DFT results

formula & symmetry & system & method & remark & result \\
\hline
Nb₂CN & #166 & - & PBEsol & - & density of states N(E) averaged over approximately E_F ± 0.4 eV 0.326 states/eV per atom; E − E(Imma ordering) -13.07 meV per atom \\
Zn₆TeSe₅ & #155 & on the lattice of Mn6TeSe5 & PBEsol & doubtful & density of states N(E) averaged over approximately E_F ± 0.4 eV 0.128 states/eV per atom \\
spinel LiTi₂O₄ & - & +3% biaxial strain in the (001) plane & PBEsol & - & density of states N(E) averaged over approximately E_F ± 0.4 eV 0.336 states/eV per atom; E_strained − E_unstrained 11.18 meV per atom; mean biaxial stress (tension positive) 5.526 GPa \\
Pb₅ZnS₄Se₂ & #38 & - & LDA & - & density of states N(E) averaged over approximately E_F ± 0.4 eV 0.118 states/eV per atom \\